Q: What does DFT-HSE06 give for Mg_Ga in SC16 GaAs (site fraction 1/16) (remark: doubtful: it includes the strain energy of another functional's geometry)?
A: The energy of substitution is 0.05 eV.

Q: What does r²SCAN+SOC give for the (110) surface plane of SrAuAg (Pnma, no. 62) (film thickness 4.0 Å)?
A: The work function Φ is 3.00 eV.

Q: What does TM give for As_Se (site 4 of 7) in Mo3VSe7Te (P3m1, no. 156) (site fraction 1/21)?
A: The DOS near E_F (about ±0.4 eV) is 0.234 states/eV per atom, the spin polarization near the Fermi level is 7.25 %, the net spin magnetisation per cell is 2.589 Bohr magnetons and the largest local spin magnetic moment μ_spin is 0.868 Bohr magnetons.

Q: What does DFT-PBEsol give for AgCuNiSn (Ama2)?
A: The V/N is 14.7 Å3/atom.

Task: estimate the HSE12s result for the (010) surface of Ba2Ir2BGe2 (C2/m) (10.7 Å film).
Answer: DOS near E_F (about ±0.2 eV) 0.363 states/eV per atom

Task: estimate the DFT-HSE06 result for Zr6CoSe2 (P31m, no. 157).
Answer: DOS near E_F (about ±0.4 eV) 0.489 states/eV per atom

Task: estimate the r²SCAN+D3(BJ)-ATM result for the (101) surface plane of HfO2 (P42/nmc, no. 137) (film thickness 11.7 Å).
Answer: surface energy 1.49 J/m2

Task: estimate the DFT-r2SCAN result for the (001) surface plane of KLiCu2Cl4 (I222, no. 23) (film thickness 12.0 Å).
Answer: EA 2.67 eV

Q: What does DFT-PBEsol give for LaRhPdP2 (P4/nmm)?
A: The V/N is 16.9 Å3/atom.

Q: What does DFT-PBEsol give for Pb_Si (site 3 of 3) in Fe11Si5 (Pm-3m, no. 221) (site fraction 1/10)?
A: The energy of substitution is 4.53 eV.

Task: estimate the DFT-r2SCAN result for Ge_Al in Fe2Al3Si (Fd-3m, no. 227) (site fraction 1/12).
Answer: DOS near E_F (about ±0.4 eV) 0.522 states/eV per atom

Task: estimate the mBEEF result for neutral Cu_Ni in YNiCuSi2 (I-4m2, no. 119) (25 atoms/cell).
Answer: DOS near E_F (about ±0.4 eV) 0.339 states/eV per atom

Task: estimate the DFT-HSE06 result for Mg6IrPd2 (P-3m1).
Answer: DOS near E_F (about ±0.2 eV) 0.304 states/eV per atom

Q: What does DFT-r2SCAN give for Zr substituting for Hf (site 3 of 3) in Hf5Ti2C7 (P-1) (1 in 10)?
A: The a-axis length is 3.229 Å, the unit cell dimension b is 7.227 Å, the c is 7.900 Å, the mean dopant–neighbour distance over the 6 closest atoms is 2.324 Å and the relative change in volume per atom is 0.337 %.

Q: What does DFT-HSE06 give for a (0001)-oriented slab of Nb4W3 (thickness ≈ 13 Å, indexed as {111} in the underlying cubic cell, V substituted for the outermost W) (remark: doubtful: the result may owe much to the strain of another method's geometry)?
A: The DOS near E_F (about ±0.2 eV) is 0.496 states/eV per atom, the spin polarization near the Fermi level is 22.33 % and the largest local spin magnetic moment μ_spin is 2.107 Bohr magnetons.

Q: What does r²SCAN+rVV10 give for Bi_Se in CdHg3Se4 (I-42m, no. 121) (site fraction 1/16) (remark: doubtful: it includes the strain energy of another functional's geometry)?
A: The energy of substitution is 1.72 eV.

Task: estimate the HISS result for a 2D sheet of AcFBrI.
Answer: computed largest E_g near the Fermi energy 5.069 eV and computed HOMO-LUMO energy gap ΔE_HL 5.069 eV

Q: What does SevenNet-0 (machine-learned potential) give for La2MnReIn10 (I4/mmm, no. 139)?
A: The polycrystalline shear modulus in the Voigt-Reuss-Hill approximation is 19.59 GPa, the aggregate Young's modulus Y (VRH) is 52.26 GPa, the max. Γ phonon freq. (computed cell) is 156.3 1/cm, the ΔH_mix relative to LaMnIn5 (P4/mmm) and LaReIn5 (P4/mmm) is 0.849 meV per atom, the Poisson's ratio ν_H in the Hill approximation is 0.334 and the longitudinal wave velocity of the polycrystalline aggregate is 3.142 km s⁻¹.

Task: estimate the DFT-PBEsol result for Rh2NiAl4 (R-3m, no. 166).
Answer: lowest ω_opt(Γ) (< 0 if imaginary) 108.0 1/cm

Task: estimate the BEEF-vdW result for the (11-20) surface plane of SrMgPd2 (R-3m, no. 166) (film thickness 13.5 Å).
Answer: work function Φ 3.66 eV

Task: estimate the DFT-PBEsol result for the (110) surface plane of Pd5Ag3 (Fmmm, no. 69) (film thickness 6.8 Å) (remark: doubtful).
Answer: DOS near E_F (about ±0.2 eV) 0.995 states/eV per atom

Q: What does DFT-r2SCAN give for the (110) surface of Rh8Ni (I4/mmm) (11.3 Å film)?
A: The mean nearest-neighbour (NN) spacing is 2.600 Å, the extent of the slab's atomic coordinates along the surface normal is 9.267 Å and the shortest nearest-neighbor distance is 2.566 Å.

Task: estimate the DFT-r2SCAN result for LiMnPt2Sn2 (P-4m2, no. 115).
Answer: Poisson's ratio ν_H in the Hill approximation 0.386, longitudinal wave velocity of the polycrystalline aggregate 3.698 km s⁻¹, transverse sound velocity v_t of the polycrystalline aggregate 1.596 km s⁻¹ and θ_D from elastic constants 198.5 K

Q: What does DFT-PBEsol give for Sc2AgAuSn2S8 (Imm2, no. 44)?
A: The V/N is 21.5 Å3/atom.